Calculated properties

Calculations on a vacancy of In next to a vacancy of O in bixbyite In2O3 (Ia-3) (charge 0, spin 1/2, on the In site with 6 O at a mean 2.19 Å, about C1 symmetry, nucleus: In with 6 O at 2.09 to 2.22 Å, 2.17 Å from the atom with the most spin) with PBEsol on HSE06 geometries (remark: this charge is never the stable one; the isotropic part lacks core polarization) yield a ¹¹⁵In isotropic hyperfine constant of -115 MHz and a b(¹¹⁵In) (A∥ = a + 2b) of -2.44 MHz.
With DD-PBE0 on HSE06 geometries, we obtain for a W–vacancy defect pair (W_{In}–V_{Ga}) in InGaZnO₄ (P2/m) (Ga and Zn ordered in rows, charge +1, spin 1/2, on the In site with 6 O at a mean 2.19 Å, about C1 symmetry, nucleus: In with 6 O at 2.14 to 2.21 Å, 4.85 Å from the atom with the most spin) (remark: not fully relaxed; the isotropic part lacks core polarization) a ¹¹⁵In isotropic hyperfine constant of -1.38 MHz and a b(¹¹⁵In) (A∥ = a + 2b) of 0.13 MHz.